Simulation summary

Task: estimate the r2SCAN result for K3Na5PbO6 in Pnma, orthorhombic.
Answer: net magnetization 0.0 μB per atom

Task: estimate the r²SCAN+rVV10 result for SnSbTe4 in P-3m1, trigonal.
Answer: net magnetization 0.0 μB per atom